Formula; System; Method; Remark; Result
CF3COOH on Si(100)-(2×1) with each dimer atom capped by a single H; molecular adsorbate, areal density 0.85 nm⁻²; r²SCAN+rVV10; at best metastable, as a reacted form is lower in r2SCAN+rVV10; "net QTAIM charge of the adsorbate -0.06 e; vacuum level shift upon adsorption 0.10 eV"
C2H2 adsorbed on Al/Ni-terminated NiAl(110) precovered with 3.2 I per nm²; 0.94 nm² cell; rev-vdW-DF2; -; "net atoms-in-molecules (AIM) charge of the adsorbate -1.48 e; adsorption-induced work function shift Δφ -0.19 eV; highest harmonic vibrational frequency of the adsorbate 2950 1/cm"
Co(CO)3(ads) on CoSi2(110) with Co/Si termination; -; rev-vdW-DF2; -; "net atoms-in-molecules (AIM) charge of the adsorbate -0.36 e; Δφ on adsorption at 1.21 nm² per adsorbate 0.35 eV; highest harmonic vibrational frequency of the adsorbate 2026 1/cm"
H2S adsorbed on hydroxylated wurtzite ZnO(0001), with 5.6 bridging OH per nm²; coverage 0.92 per nm², intact; r²SCAN+rVV10; "the slab has an unscreened polarization field; at best metastable, as a reacted form is lower in r2SCAN+rVV10; a bond of the surface opens"; "net QTAIM charge of the adsorbate 0.09 e; vacuum level shift upon adsorption 0.71 eV"
Cu(CH3C(CH2)CH3) adsorbed on Al-terminated θ-CuAl2(001); -; rev-vdW-DF2; -; "net atoms-in-molecules (AIM) charge of the adsorbate -0.57 e; Δφ on adsorption at 1.46 nm² per adsorbate -0.40 eV; highest harmonic vibrational frequency of the adsorbate 3112 1/cm"
atomic N adsorbed on hydroxylated monoclinic ZrO2(-111), with 4.5 bridging OH per nm²; coverage 0.75 per nm²; r²SCAN+rVV10; -; "net QTAIM charge of the adsorbate -0.48 e; vacuum level shift upon adsorption 0.04 eV; absolute Hirshfeld spin moment of the adsorbate 0.65 μB"
F2 on Ge(100)-(2×1) with each dimer atom capped by a single Cl; molecular adsorbate, areal density 0.78 nm⁻²; r²SCAN+rVV10; at best metastable, as a reacted form is lower in r2SCAN+rVV10; "net QTAIM charge of the adsorbate -0.06 e; vacuum level shift upon adsorption 0.07 eV"
Al(N(CH3)2)3Cl adsorbed on the Al-terminated Al3Ta(110) surface; -; rev-vdW-DF2; -; "net atoms-in-molecules (AIM) charge of the adsorbate -1.17 e; Δφ on adsorption at 1.86 nm² per adsorbate -0.19 eV; highest harmonic vibrational frequency of the adsorbate 3066 1/cm"
SiH2Cl2 adsorbed on α-cristobalite SiO2(101) with 2.4 OSiMe3 and 2.4 OH per nm²; coverage 0.61 per nm², intact; r²SCAN+rVV10; "distant slab atoms move, so it may depend on the cell's size; one of several forms of this termination"; "net QTAIM charge of the adsorbate 0.00 e; vacuum level shift upon adsorption 0.23 eV"
Ta(CH3O)3(ads) on TaSi2(10-12) with Si termination; -; rev-vdW-DF2; the surface itself rearranges; "net atoms-in-molecules (AIM) charge of the adsorbate -0.03 e; Δφ on adsorption at 1.53 nm² per adsorbate -0.84 eV; highest harmonic vibrational frequency of the adsorbate 3031 1/cm"
BCl3 adsorbed on bare β-Ga2O3(010); coverage 0.73 per nm², intact; r²SCAN+rVV10; "the surface is metastable, as it has a lower form; at best metastable, as a reacted form is lower in r2SCAN+rVV10"; "net QTAIM charge of the adsorbate 0.23 e; vacuum level shift upon adsorption 0.06 eV"
Mo((CH3)3CN)2(N(CH3)2) adsorbed on Si-terminated Mo3Si(110); -; rev-vdW-DF2; -; "net atoms-in-molecules (AIM) charge of the adsorbate -0.77 e; Δφ on adsorption at 2.03 nm² per adsorbate -0.91 eV; highest harmonic vibrational frequency of the adsorbate 3032 1/cm"